Simulation summary

With HSE06 on r2SCAN geometries, we obtain for an In atom (bonded to 5 O; 2.64 Å from the defect) at interstitial H (charge +1; as a hydroxyl; nearest metals Zn at 2.6 Å, In at 2.6 Å, In at 2.7 Å, Zn at 2.9 Å and Zn at 3.1 Å) in reduced-density amorphous InGaZnO4 (ρ = 5.24 g cm⁻³) (remark: such values missed their lab check, which had only other elements; a learned potential made the glass) a quadrupole coupling C_Q of ¹¹⁵In of -151 MHz.